Computed values

LDA gives OS7Sn4 (space group P1) an electron effective mass of 0.31 m_0. r2SCAN+D4 gives Ca2CdZnSe4 (space group R3m) an electron effective mass of 0.18 m_0. r2SCAN predicts that AgBSeTe (space group I2_12_12_1) has an electron effective mass of 0.22 m_0. PBEsol predicts that Br4CsIn3 (space group Cmmm) (remark: doubtful) has an electron effective mass of 0.34 m_0. r2SCAN gives Li2TlCl3 (space group Immm) an electron effective mass of 0.56 m_0. vdW-DF3-opt1 gives KNaTe2Zn (space group I-4m2) an electron effective mass of 0.14 m_0. vdW-DF2 predicts that Br3Cs2CuFr2 (space group Cmmm) has an electron effective mass of 0.54 m_0. HSE06 gives Ba2Cl2MgS2 (space group I4/mmm) an electron effective mass of 0.79 m_0.